Rb$_3$LuF$_6$ (rubidium lutetium fluoride) (C2/m, #12)
functional: PET-MAD-S 1.6 (machine-learned potential)
isotropic shear modulus μ (Hill approximation): 9.44 GPa
Young's modulus E in the Hill approximation: 25.92 GPa
Poisson's ratio (Hill): 0.372
v$_L$ (polycrystal): 3.213 km/s
polycrystalline transverse sound velocity: 1.450 km/s
θ$_D$ from elastic constants: 178.9 K

silica (SiO$_2$) (C2, #5), substitutional vanadium impurity at the Si site (site 4 of 4), 5% V-doped
functional: r2SCAN
total spin magnetic moment of the cell: 1 Bohr magnetons
largest local magnetic moment (spin contribution): 0.787 Bohr magnetons

Au$_9$In$_3$Bi$_2$Sb (gold indium bismuth antimonide) (R3, #146)
functional: PBEsol
E$_{form}$: -0.06 eV atom⁻¹

LaCrFeP$_2$ (lanthanum chromium iron phosphide) (I$\bar{4}$m2, #119), substitutional Cu impurity at the Fe site ($\mathrm{Cu_{Fe}}$), substitution level 1/5
functional: r2SCAN+rVV10
density of states within about 0.4 eV of the Fermi energy: 0.539 states/eV per atom
spin polarization near the Fermi level: 4.88 %
total spin magnetic moment of the cell: 17.88 Bohr magnetons
largest local magnetic moment (spin contribution): 2.232 Bohr magnetons

Nb2VMo (Fm-3m)
functional: LDA
density of states within about 0.4 eV of the Fermi energy: 1.256 states/eV per atom

TiCoSi (titanium cobalt silicide) (P31m, #157), substitutional Re impurity at the Si site ($\mathrm{Re_{Si}}$) (next to 6 Co and 3 Ti), substitution level 1/9
functional: r2SCAN
density of states within about 0.4 eV of the Fermi energy: 0.738 states/eV per atom

Mo2Zn, (10-10) film, about 12 Å thick ({211} on the underlying cubic axes)
functional: PBEsol
lattice parameter a: 2.629 Å
b: 4.416 Å
mean nearest-neighbor separation: 2.514 Å
thickness between the outermost atoms: 9.731 Å

Pb$_4$S$_2$SeTe (Pmm2, #25), substitutional Bi impurity at the Te site ($\mathrm{Bi_{Te}}$), substitution level 1/4
functional: r2SCAN
remark: doubtful
substitution energy: 1.49 eV